r²SCAN+U run on Na3WF8 (space group C2/c) finished: site moments (W) = 0.50 μB
r²SCAN+rVV10 run on m-TaS3 finished: mean Bader charge (Ta) = 2.06 e, mean Bader charge (S) = -0.69 e